At the r2SCAN+SOC level, Sn at the Ir position in Ca$_2$IrCuN (space group P4/mmm, tetragonal) (1 in 6) shows a density of states within about 0.4 eV of the Fermi level of 0.338 states/eV per atom.